aqueous species Rh(NH3)3(H2O)3³⁺, octahedral, singlet by ωB97M-V/SMD//B3LYP-D4 with no outer waters -> Wiberg bond order from Rh to ammonia 0.52, lowest Wiberg bond order from Rh to water 0.27, highest Wiberg bond order from Rh to water 0.28